Simulation summary

formula, case, functional, remark, "average ICOHP per intact back bond to Ge or Si prior to modification, for surface Si subsequently coordinated by 1 added F [eV]", post-modification mean ICOHP of intact back-bonds to Ge and Si at surface Si sites with 1 added F [eV]
"Si0.5Ge0.5(100), with OH on each dimer's Si and H on its Ge, on alternate sides of the row, after replacing 2.4 OH per nm² by F", 1.23 nm² supercell, r²SCAN+rVV10, from a provisional projection; one random arrangement of the alloy, -5.36, -5.44